Calculated properties

Cr3Si-type V<sub>3</sub>Ge by r2SCAN with spin–orbit coupling → spin magnetization μ₀M 0.11 T
NbNi<sub>4</sub>Rh (F-43m, cubic) by r2SCAN with spin–orbit coupling → spin magnetization μ₀M 0.31 T
ZrCo<sub>4</sub>Sn (F-43m, cubic) by r2SCAN with spin–orbit coupling → spin magnetization μ₀M 0.84 T
MnNiCuZn (F-43m) by r2SCAN with spin–orbit coupling → spin magnetization μ₀M 1.01 T
Fe<sub>3</sub>SnGe (R-3m, rhombohedral) by r2SCAN with spin–orbit coupling → spin magnetization μ₀M 1.09 T
Ti3CoZn2 (P4/mmm) by r2SCAN with spin–orbit coupling → spin magnetization μ₀M 0.19 T
V2IrAl (F-43m) by r2SCAN with spin–orbit coupling → spin magnetization μ₀M 0.42 T
Y<sub>3</sub>MnGa<sub>12</sub> (P4/mmm, tetragonal) by r2SCAN with spin–orbit coupling → spin magnetization μ₀M 0.15 T
TaFe (Pm-3m, cubic) by r2SCAN with spin–orbit coupling → spin magnetization μ₀M 0.40 T
TiCo<sub>4</sub>Sn (F-43m, cubic) by r2SCAN with spin–orbit coupling → spin magnetization μ₀M 0.89 T
MgWFe<sub>4</sub> (F-43m, cubic) by r2SCAN with spin–orbit coupling → spin magnetization μ₀M 1.16 T
TaWFe4 (F-43m) by r2SCAN with spin–orbit coupling → spin magnetization μ₀M 1.41 T